Computed values

Calculations on the Hf<sub>3</sub>Se (010) surface (Cmcm) (10.2-Å-thick slab) with DFT (r2SCAN) yield an electron work function of 3.8 eV.
With DFT (r2SCAN), we obtain for Zr<sub>3</sub>MoC<sub>2</sub>N<sub>2</sub> (P1) a DOS near E<sub>F</sub> (about ±0.4 eV) of 0.364 states/eV per atom.
Calculations on the calcium metaniobate (010) surface (C2/m) (7.6-Å-thick slab) with MACE-MPA-0 (machine-learned potential) yield a surface energy per unit area of 0.8 J/m^2.
With DFT (PBEsol), we obtain for a (001)-oriented film of MoCoNi<sub>2</sub> (t<sub>film</sub> ≈ 8 Å, surface ∥ parent {0001}_hex, Ir replacing the outermost Co) an average nearest-neighbor distance of 2.465 Å, a thickness d from the bottommost to the topmost atom of 6.360 Å and a distance from a substituent to the closest unsubstituted atom of the slab of 2.478 Å.
With r²SCAN+rVV10, we obtain for a neutral chromium vacancy (site 3 of 3) in Ti<sub>3</sub>Cr<sub>3</sub>CN<sub>5</sub> (P3m1) (48-site supercell, all Δμ = 0 relative to the elemental phases) (remark: not the ground state) a defect formation enthalpy ΔH<sub>f</sub> of 2.7 eV.
Calculations on Hf<sub>3</sub>SnTe<sub>4</sub> (I4mm) with rVV10 yield an average volume per atom of 27 A^3/atom.
With DFT (r2SCAN), we obtain for the SrNi<sub>2</sub>F<sub>6</sub> (11-20) surface (P-31m) (7.8-Å-thick slab) an EA of 3.9 eV.
With hybrid DFT (HSE06), we obtain for the (010) surface of FeCo6Ga5 (Cmmm) (18.1 Å film) (remark: doubtful: the cells may be in different spin or electronic states, so their differences needn't come from the stated change) an electron work function of 4.4 eV.
Calculations on Sc<sub>2</sub>CoSiGe (C2/m) with DFT (r2SCAN) yield a lattice parameter along the a axis of 9.899 Å, a b-axis lattice constant of 3.950 Å and a cell length c of 9.537 Å.
Calculations on MnFe<sub>2</sub>Ni<sub>3</sub> (Amm2) with HISS yield a calculated electronic band gap of 0.0 eV.
Calculations on Cr<sub>2</sub>Pd<sub>2</sub>AgAu<sub>3</sub> (Fmmm) with DFT (r2SCAN) yield a bulk modulus B<sub>0</sub> of 141 GPa.
With hybrid DFT (HSE06), we obtain for a neutral gallium vacancy (site 2 of 2) in ZnGa<sub>3</sub>Al<sub>12</sub> (P4/mmm) (periodic cell with 32 atoms) a DOS near E<sub>F</sub> (about ±0.4 eV) of 0.357 states/eV per atom.
Calculations on a neutral Pt-on-Al antisite in RuPtNi2Al4 (P4/mmm) (32-atom cell) with DFT (PBEsol) yield a DOS near E<sub>F</sub> (about ±0.4 eV) of 0.385 states/eV per atom.
Calculations on the CrIr<sub>3</sub> (111) surface (Pm-3m) (6.5-Å-thick slab) with DFT (PBEsol) (remark: doubtful: the cells may be in different spin or electronic states, so their differences needn't come from the stated change) yield a spin polarization near the Fermi level of 4.12 %.
Calculations on SrAs3 (C2/m) with WC yield a DOS near E<sub>F</sub> (about ±0.4 eV) of 0.148 states/eV per atom.
With rVV10, we obtain for sulfur replacing tellurium (site 2 of 5) in TiPt<sub>4</sub>Se<sub>5</sub>Te<sub>5</sub> (P3m1) (1 out of 15) a DOS near E<sub>F</sub> (about ±0.4 eV) of 0.450 states/eV per atom, a spin polarization near the Fermi level of 8.20 %, a total spin magnetic moment of the cell of 0.629 Bohr magnetons and a largest single-site spin moment (m<sub>max</sub>) of 0.193 Bohr magnetons.
With r²SCAN+D3(BJ), we obtain for a 2D slab of Ta<sub>2</sub>BSe<sub>2</sub> (R-3m) (1-layer) a calculated electronic band gap of 0.0 eV.
With DFT (PBEsol), we obtain for the Cr<sub>5</sub>Al (110) surface (P4/mmm) (4.1-Å-thick slab) a surface energy per unit area of 2.8 J/m^2.
With MACE-MPA-0+D3(BJ) (machine-learned potential), we obtain for the (001) surface of orthorhombic CaTiO3 (Pnma) (5.3 Å film) a surface energy per unit area of 1.3 J/m^2.
With hybrid DFT (HSE06), we obtain for bismuth replacing copper in Cu3Au-type PtCu<sub>3</sub> (1 out of 24) a substitution energy of 0.2 eV.
With PBEsol+D3(BJ), we obtain for the (11-20) surface of Mg2HgZnS4 (P3m1) (8.0 Å film) (remark: doubtful: it includes the strain energy of another functional's geometry) a surface energy per unit area of 0.7 J/m^2.
Calculations on the NiCu<sub>2</sub> (0001) surface (P-3m1) (12.2-Å-thick slab) with hybrid DFT (HSE06) (remark: doubtful: it includes the strain energy of another functional's geometry) yield a surface energy per unit area of 1.4 J/m^2.
Calculations on the ordered Mg<sub>0.25</sub>Zn<sub>0.75</sub>Se<sub>0.75</sub>Te<sub>0.25</sub> (11-20) surface (P3m1) (4.1-Å-thick slab) with DFT (r2SCAN) yield a surface energy per unit area of 0.3 J/m^2.
With DFT (r2SCAN), we obtain for the (110) surface of Pt4NiCu5 (C2/m) (10.9 Å film) a DOS near E<sub>F</sub> (about ±0.2 eV) of 0.613 states/eV per atom, a spin polarization near the Fermi level of -27.88 % and a largest single-site spin moment (m<sub>max</sub>) of 0.922 Bohr magnetons.
Calculations on AgIn<sub>2</sub>PSe<sub>2</sub> (I-4m2) with MACE-MPA-0 (machine-learned potential) (remark: without LO-TO splitting) yield a highest optical phonon frequency at Γ of 298 cm-1.
With TPSS, we obtain for a neutral Sb vacancy (site 1 of 2) in Al4PAsSb2 (R3m) (32-atom cell) (remark: doubtful: the moment doesn't fit the electron count, so bands are partly filled on this k-mesh) a total spin magnetic moment of the cell of 0.556 Bohr magnetons and a largest single-site spin moment (m<sub>max</sub>) of 0.037 Bohr magnetons.
Calculations on the (110) surface of Sc4Rh3Cu (P4/mmm) (6.7 Å film) with DFT (PBEsol) (remark: doubtful) yield a DOS near E<sub>F</sub> (about ±0.2 eV) of 0.600 states/eV per atom.
With r²SCAN+SOC, we obtain for the (110) surface of TiNb2Mo (Fm-3m) (9.1 Å film) a DOS near E<sub>F</sub> (about ±0.2 eV) of 1.403 states/eV per atom.
With DFT (r2SCAN), we obtain for a neutral sodium vacancy in ordered K<sub>0.5</sub>Na<sub>0.5</sub>TaO<sub>3</sub> (Amm2) (40-site supercell, all Δμ = 0 relative to the elemental phases) a defect formation enthalpy ΔH<sub>f</sub> of 4.6 eV.
With DFT (PBEsol), we obtain for a neutral plutonium antisite on the indium site in Pu<sub>2</sub>Ni<sub>2</sub>In (P4/mbm) (30-site supercell, all Δμ = 0 relative to the elemental phases) (remark: not the ground state) a defect formation enthalpy ΔH<sub>f</sub> of 0.6 eV.
Calculations on IrInO<sub>4</sub> (P2<sub>1</sub>/c) with r²SCAN+rVV10 yield a DOS near E<sub>F</sub> (about ±0.4 eV) of 0.493 states/eV per atom.
With TPSS, we obtain for Ag<sub>2</sub>Au<sub>3</sub>Sn (C2) an average volume per atom of 18 A^3/atom.